1. GdVO4 (I41/amd), Si substituting for V, 1 in 6: PBEsol net μ_spin per cell 41 Bohr magnetons, largest on-site spin moment 6.871 Bohr magnetons
2. Nb₂PtTe₆ (C2/m), two-dimensional crystal, 1-layer: r2SCAN (remark: doubtful: it includes the strain energy of another functional's geometry) E_form -0.45 eV/atom
3. Hg₂Cd₄SSe₅ (R3), As-for-Hg substitution (AsHg) (site 1 of 2), 1 of 4 replaced: HSE06 calculated largest energy gap near the Fermi level 1.351 eV, calculated HOMO-LUMO gap 0.000 eV
4. Zn₇S₄Se₃ (R3), neutral Se on the S site (SeS) (site 1 of 2), 28-atom simulation cell: HSE06 mean outward relaxation of the nearest neighbours around the defect 0.086 Å, maximum change in position of a host atom 0.088 Å
5. monazite-type BiPO4 (P21/c), As substituting for P, 1 in 4: r2SCAN a-axis length 6.554 Å, unit cell dimension b 7.036 Å, c lattice constant 8.202 Å, ⟨d⟩ from the doped site to its 4 NNs 1.687 Å, per-atom volume change ΔV/V_0 2.376 %
6. anti-CdI2-type Ti₂O (P3̄m1), N-for-O substitution (NO), doped with 25% nitrogen: LDA (remark: doubtful: the average over energy may be far from the value at the Fermi level itself, and can even change the other way) electronic DOS in a window of about ±0.4 eV centered on the Fermi energy 0.546 states/eV per atom
7. GaGeO3 (P-31m): PBEsol average volume per atom 12.5 A^3/atom
8. Ta2W3Mo3 (Pmm2), neutral Ta vacancy (next to 4 Mo, 4 Ta and 6 W), 32-atom cell: r²SCAN+D3(BJ)-ATM electronic DOS in a window of about ±0.4 eV centered on the Fermi energy 0.542 states/eV per atom